Within HSE06, a missing nitrogen atom with 2 added hydrogen atoms near the GaN(0001)/Al2O3 interface (1.5 Å into the GaN from interface 1, the Ga face, (0001), of GaN against Al2O3) (remark: one site in one model; this method missed its lab check) is found to have an isotropic Ga-69 hyperfine coupling of the atom with the most spin (charge state -2) of 1216.3 MHz.

Within HSE06, an N vacancy near the interface of SiO2 on GaN(1-100) (3.3 Å into the GaN from interface 1, at a site bonded to 4 Ga) (remark: one site in one model; this method missed its lab check) is found to have an isotropic Ga-69 hyperfine coupling of the atom with the most spin (charge state +2) of 147.2 MHz.